DFT results

Q: What does PBEsol with a finer k-mesh on r²SCAN+rVV10 geometries give for a ferroelectric o-phase (Pca21) ZrO2 (001) layer between two grounded Ir (110) contacts (8 cation planes thick, fcc Ir strained to fit the film, abrupt single-domain model, polarization counted from cubic fluorite, polarized from bottom to top, with one O moved from the film's outermost layer into the electrode at the top interface, one per 80 Å², neutral cell) (remark: the same calculation in r2SCAN+rVV10 missed its lab check; an electrode reconstructed; the defect may be spread over several sites; includes a change in the film far from the defect; includes a slide or shear of the stack)?
A: The O transfer energy from the film into the electrode is 4.52 eV.